Simulation summary

[r²SCAN with HSE06 band edges] orthorhombic Ta₃N₅ (#63), W-for-Ta substitution (W_Ta), 8f position, CN = 6 (N), average neighbour distance 2.09 Å (remark: spin-orbit coupling matters here, and is left out; less sure for a partly filled d or f shell): trap level E_t − E_v (+1/0) = 2.12 eV, donor ionization energy (+1/0) = 0.15 eV
[r²SCAN] amorphous In-Zn oxide (In:Zn = 2:1), In atom (neighbours O at 2.12, 2.14, 2.16 and 2.17 Å; nearest metal In at 3.04 Å; 4.9 Å from the defect) with the most spin in its sphere at an O vacancy holding one H (charge 0; as H on metal; the missing O was bonded to 4 In; nearest metals In at 2.0 Å, In at 2.2 Å, In at 2.2 Å, In at 2.7 Å and Zn at 3.6 Å) (remark: not checked against measurements; a learned potential made the glass; it may ionize in a larger cell; this method's Ga and In couplings were 30 to 70% too small in two measured radicals; the isotropic part lacks core polarization; this form is never the stable one in HSE06): a_iso(¹¹⁵In) = 2027 MHz, A_min(¹¹⁵In) (hyperfine principal value of smallest magnitude) = 1974 MHz, A_mid(¹¹⁵In) (hyperfine principal value of intermediate magnitude) = 1974 MHz, largest-magnitude principal value of the ¹¹⁵In hyperfine tensor = 2134 MHz
[ωB97M-V//ωB97X-D3(BJ)] gaseous GaCl3(NH3), name: amminetrichlorogallium: contribution of chlorine 3p atomic orbitals to the molecular orbital that loses an electron on vertical ionization = 100 %, root-mean-square orbital radius r_rms of the electron removed by vertical ionization = 2.4 Å
[r²SCAN] antipolar Pbca phase of Hf₀.₅Zr₀.₅O₂ with Ca substituted on 3.12% of the cation sites and 1.56% of the O sites vacant for charge compensation, epitaxially strained to the (111) plane of the polar phase at +1% biaxial strain, in its own lowest-energy orientation, single Zr₁₆Hf₁₅CaO₆₃ SQS (remark: not checked against measurements): theoretical band gap (counting any defect levels) = 4.35 eV
[HSE06 on r²SCAN geometries] amorphous InGaZnO4 (cooled at 270 K/ps), O atom (of a hydroxyl; neighbours In at 2.18 Å (which has 5 O), In at 2.20 Å (5 O), Zn at 2.45 Å (4 O); H at 0.990 Å; 0.99 Å from the defect) at an O vacancy holding two H (charge +2; as one H on metal and a hydroxyl; the missing O was bonded to 2 In and 2 Ga; nearest metals Ga at 1.8 Å, In at 2.0 Å, Ga at 2.4 Å, In at 2.6 Å and In at 3.7 Å) (remark: such values missed their lab check; a learned potential made the glass): oxygen-17 quadrupolar coupling C_Q = -5.02 MHz, quadrupolar asymmetry parameter η_Q = 0.30
[harmonic transition-state theory on rev-vdW-DF2] BH₂OC(CH₃)(CHC(CH₃)(O))(ads) → BHOC(CH₃)(CHC(CH₃)(O))(ads) + H(ads) on Ru(101̄1) (remark: this method missed its lab check on barriers; further bonds break past the saddle): log10(k_f/s⁻¹) at 200 °C = 13.0, log10(k_f/s⁻¹) at 300 °C = 13.1, log10(k_f/s⁻¹) at 400 °C = 13.1, log10 k_b (s⁻¹ per site, unit coverages) at 300 °C = 9.6, log10 of the reaction probability per incident gas molecule at 300 °C = 0.0
[r²SCAN on r²SCAN+rVV10 geometries] (2×2) phase of fcc-site O on Ir(111) at 1/4 ML coverage, surface Ir atom (bonded to O and 9 Ir, and to Zr of the adsorbate; 1.2 Å below the adsorbate-free surface's top heavy atom) beside intact adsorbed ZrCl4, areal coverage of 0.98 per square nanometer: ground-state q_Bader(Ir) = -0.05 e, Bader charge of Ir with the core hole (hole charge included) = -0.19 e
[r²SCAN on r²SCAN+rVV10 geometries] clean RuAl(110), surface Ru atom (bonded to 6 Al and 4 Ru, and to S of the adsorbate; 0.1 Å above the adsorbate-free surface's top heavy atom; one of 2 alike) beside intact adsorbed H2S, areal coverage of 1.00 per square nanometer (remark: at best metastable, as a reacted form is lower): ground-state q_Bader(Ru) = -1.55 e, Bader charge of Ru with the core hole (hole charge included) = -1.41 e
[r²SCAN+rVV10] amorphous SiO2 with 4.1 OH per nm², band of the O-H stretch of hydrogen-bonded OH bonded to Si (one mode per cell) at the reacting site before the step O-H* + O-Hf(NEtMe)3* → (O)2Hf(NEtMe)2* + HNEtMe (earlier: Hf(NEtMe)4 binds at O-H and loses NEtMe as HNEtMe), 1.5 nm² cell (remark: not checked against measurements; one small patch, and a learned potential made the glass): out-of-plane IR intensity per cell = 460 km/mol
[r²SCAN+rVV10] h-BN-like AlN with 20.8% B substitution on the cation sublattice, layers constrained to be planar, zero pressure, one Al₃₈B₁₀N₄₈ SQS (remark: not checked against measurements): unit-cell parameter a = 3.100 Å, lattice parameter c = 4.487 Å
[ωB97M-V//r²SCAN+rVV10 with a CCSD(T) cluster correction] Cl-covered Si0.75Ge0.25(001)-2×1, strained to the lattice of Si (−1.0%), reaction H2(g) + Cl* → H* + HCl(g) (exchange with a surface group; the two bonds swap partners) at a surface Si atom, 2.36 nm² cell (remark: not checked against measurements; one random arrangement of the alloy): binding energy before reaction (negative if bound) = -0.04 eV, ΔE_rxn from the separated reactants to the separated products = 0.70 eV, reaction energy from separated reactants to adsorbed products, before desorption = 0.53 eV, energy of desorption of the gaseous product = 0.17 eV
[PBEsol ΔSCF on r²SCAN+rVV10 geometries] Mo(110) with one threefold-site O atom per two top-layer Mo atoms (2×1 periodicity), surface Mo atom (bonded to O and 10 Mo, and to O of the adsorbate; 1.1 Å below the adsorbate-free surface's top heavy atom) beside reacted HCOOH (split into CHO2 (on Mo) and H (on O)), areal coverage of 0.89 per square nanometer (remark: other products may be lower): E_B(Mo 3d5/2) (E_F = 0, calibrated to one experimental line) = 228.23 eV, Mo 3d5/2 relative binding energy (substrate line set to zero) = 0.34 eV
[r²SCAN on r²SCAN+rVV10 geometries] a free-standing (101) film of 5 cation layers cut from tetragonal (P42/nmc) ZrO2, indexed on a 3.6 × 3.6 × 5.2 Å cell, with 5 H2O taken up on each face per 45 Å² cell (remark: not checked against measurements; some molecules are loosely bound and turn easily; sensitive to the arrangement of H): magnitude of the vacuum potential step across the slab = 1.21 eV
[HSE06-D3(BJ)//r²SCAN+rVV10] model native oxide of Cu: Cu₂O(100), bridging OH coverage 5.6 per nm², 1.43 nm² periodic slab model: HOMO level of the slab relative to vacuum = -4.90 eV, slab CBM vs. vacuum = -2.51 eV
[r²SCAN] a Si dangling bond (backed by three Si) near the interface of HfO2 on Si(001), 0.7 Å into the Si from interface 2, the lower (001) face of Si against HfO2, total charge 0, reaction: Si• + H2 → Si-H + H (remark: one path at one site in one model; the released atom ends up bonded, not free; the same calculation in HSE06 missed its lab check): E_IS relative to neutral DB + H₂(g) = 0.00 eV, relative energy of the transition state (zero: separated neutral dangling bond and H₂ gas molecule) = 0.88 eV, final-state energy on the reaction path, measured from the unreacted neutral dangling bond and isolated H₂ = -0.06 eV, E(separated products) − E(separated reactants) = 1.23 eV
[r²SCAN] S at the Σ7 (321)[-111] symmetric tilt grain boundary in fcc Cu, one solute atom per 0.96 nm² (remark: only its sign was checked against measurements): Δ(2γ_int) per solute atom in the Rice-Wang model, solute at its most stable site on either fracture surface (negative = embrittling) = -1.47 eV, ΔW_sep (solute at its lowest-energy fracture-surface site) = -0.25 J/m²
[LDA on r²SCAN+rVV10 geometries] free-standing rutile (P42/mnm) TiO₂(100) slab with 6 cation layers, 2 by 2 cell, each surface having taken up 3 H₂O for every 54 Å² (remark: not checked against measurements; sensitive to the arrangement of H): magnitude of the vacuum potential step across the slab = 0.00 eV
[B2GP-PLYP-D3(BJ)//ωB97X-D3(BJ)] the gas-phase dissociative ionization e⁻ + Ni(OH) → Ni + OH⁺ + 2 e⁻ (remark: not checked against measurements; the double hybrid and the other functionals disagree; spin-contaminated; an electronic state is unsure): minimum energy thermochemically required for the reaction at 0 K = 15.48 eV
[transition-state theory with Eckart tunneling on PBE0-D3(BJ)//ωB97X-D3(BJ)] gas-phase reaction Hf(CH3O)3Cp + cyclo[CH2SiH2CH2SiH2] → Hf(CH2SiH2CH2SiH2OCH3)(CH3O)2Cp, second reactant: a molecular model of a carbosilane ring of two Si; surface modeled: a low-k organosilicate (remark: not checked against measurements): log10 k_HPL at 100 °C (k in cm³/molecule/s) = -24.2, log10 k_HPL at 200 °C (k in cm³/molecule/s) = -22.7, log10 k_HPL at 300 °C (k in cm³/molecule/s) = -21.6, log10 k_HPL at 400 °C (k in cm³/molecule/s) = -20.9
[rev-vdW-DF2] reaction CH₃OH* + F* → CH₃O* + HF* on the Rh(111) surface: TS O···H distance (bond cleavage) = 2.06 Å, transition-state H–F distance for the bond being formed = 0.95 Å, magnitude of the imaginary frequency at the transition state in the rigid-slab approximation = 147 1/cm, transition-state net Bader charge of the adsorbate = -0.48 e, zero-point vibrational energy correction to the forward reaction barrier = -0.07 eV
[HSE] BN (F-43m), interstitial N, charge 0, spin 1/2, about D2 symmetry, nucleus: B with 4 N at 1.54 to 1.58 Å, 2.5 Å from the atom with the most spin, mean of 4 alike: boron-11 quadrupole coupling constant (QCC) = -0.26 MHz, electric field gradient asymmetry parameter = 0.66, atomic spin population (Voronoi partitioning) = 0.000 electrons
[PBE0-D3(BJ)] gas-phase reaction Zr(CH3O)(MeCp)2(CH3) → Zr(CH3O)(MeCp)(CH3) + MeCp (remark: not checked against measurements): molar reaction enthalpy at 298 K = 371.9 kJ/mol, ΔS_reaction (T = 298 K, P = 1 bar) = 240 J/(mol K)
[LAK on r²SCAN geometries] a-In–Ga–Zn–O with cation ratio In:Ga:Zn = 3:1:2, Zn atom (bonded to 5 O; to 6 O without the defect; 2.55 Å from the defect) at interstitial H (charge -1; as H on metal; nearest metals Zn at 1.6 Å, In at 2.1 Å, Zn at 2.6 Å, Zn at 2.7 Å and Zn at 3.1 Å) (remark: such values missed their lab check; a learned potential made the glass; usually not the lowest form at this charge): ⁶⁷Zn NQCC (C_Q) = 20.4 MHz
[r²SCAN + a Boltzmann size-effect model] Cu3Au-type Rh₃Hf, monocrystalline with (110) top facet, current flow in the plane of that facet and normal to [001], zero surface specularity (remark: not checked against measurements; its bulk resistivity comes from a calculation that missed its lab check): square-wire resistivity at 295 K and 5 nm linewidth = 26.9 μΩ-cm, square-wire resistivity at 295 K and 10 nm linewidth = 18.9 μΩ-cm, square-wire resistivity at 295 K and 20 nm linewidth = 14.9 μΩ-cm